Simulation summary

## Cu4OS (P-43m)
SevenNet-0 (machine-learned potential) results
cell volume per atom: 15.6 Å³ per atom

## AgGaSeS (I212121)
LDA results
cell volume per atom: 22.0 Å³ per atom